DFT results

- a single Si adatom on Cu(110): transition-state theory on r2SCAN+rVV10 (remark: this method missed its lab check on barriers; the prefactor is assumed, and may be tenfold off) per-path rate constant for adatom exchange with a surface atom at 25 °C 1.1e+07 s⁻¹, per-path rate constant for adatom exchange with a surface atom at 100 °C 1.4e+08 s⁻¹, per-path rate constant for adatom exchange with a surface atom at 250 °C 2.7e+09 s⁻¹, per-path rate constant for adatom exchange with a surface atom at 400 °C 1.4e+10 s⁻¹